Simulation summary

## orthorhombic In2B3As2Sb3 (No. 44)
SCAN+rVV10 results
electronic DOS in a window of about ±0.2 eV centered on the Fermi energy: 0.154 states/eV per atom

## hexagonal CeHCl2 (No. 194)
DFT (LDA) results
volume: 20 Å³ per atom

## tetragonal FePdOTe (No. 129)
DFT (r2SCAN) results
remark: doubtful: it relaxed to a cell whose proportions differ from the given one's by over 8%
lowest optical phonon frequency at Γ (imaginary shown as negative): 41.20 1/cm

## WMoRu4Ag2 (Amm2)
DFT-PBEsol results
lowest optical phonon frequency at Γ (imaginary shown as negative): 68.05 1/cm
electron-phonon interaction constant lambda: 0.636
electron mean free path λ (300 K): 2.321 nm